Compound	System	Method	Remark	ΔE_seg from a substitutional site in bulk TiSi₂ (negative = attractive) [eV]
tin substituted for titanium at the (011) twin boundary in C54-structured TiSi₂	substituting on the most open Ti site, one solute atom per 1.13 nm², with a the shortest axis and c the longest	r2SCAN meta-GGA	not checked against measurements	-0.84